DFT results

graphite (C) (P63/mmc), Zn substituting for C (site 1 of 2), 1 in 48 / r2SCAN+rVV10 (remark: doubtful: the moment doesn't fit the electron count, so bands are partly filled on this k-mesh) / total spin magnetic moment of the cell: 1.556 μ_B / largest on-site spin moment: 0.147 μ_B
CaTi<sub>2</sub>O<sub>4</sub> (Cmcm), Mn<sub>Ti</sub> center, 1 of 12 replaced / HISS / total spin magnetic moment of the cell: 3 μ_B / largest on-site spin moment: 4.307 μ_B
Mg<sub>3</sub>Zn<sub>4</sub>S<sub>2</sub>Se<sub>5</sub> (R3m), neutral Va<sub>Zn</sub> center (site 3 of 4), 42-atom supercell / DFT (LDA) (remark: doubtful) / total spin magnetic moment of the cell: 0.000 μ_B
Rb3KCu2P2 (Pm), neutral Rb vacancy (site 3 of 3), 32-atom cell / N12 (remark: doubtful) / total spin magnetic moment of the cell: 0.237 μ_B / largest on-site spin moment: 0.025 μ_B